DFT results

[r2SCAN] NaLaTi₂O₆ (sodium lanthanum titanate) (P4/mmm), +2% biaxial strain in the (100) plane, other dimensions held: mean nearest-neighbour distance = 2.112 Å, minimum first-shell distance around La = 2.683 Å, maximum first-shell La–neighbour separation r_max = 2.761 Å
[r2SCAN] Nb2NiPt (P2/m), +1.5% biaxial strain in the (001) plane, other dimensions held: mean nearest-neighbour distance = 2.679 Å, minimum first-shell distance around Nb = 2.631 Å, maximum first-shell Nb–neighbour separation r_max = 3.015 Å
[PBEsol] Hf2FeCo6 (C2/m), +3% biaxial strain in the (010) plane, other dimensions held: mean nearest-neighbour distance = 2.458 Å, minimum first-shell distance around Fe = 2.336 Å, maximum first-shell Fe–neighbour separation r_max = 2.497 Å
[PBEsol] Co2Ni2GeSi (P4mm), on the lattice of Pt2Ni2GeSi: mean nearest-neighbour distance = 2.340 Å, ⟨d⟩ from the Co site to its 13 NNs = 2.789 Å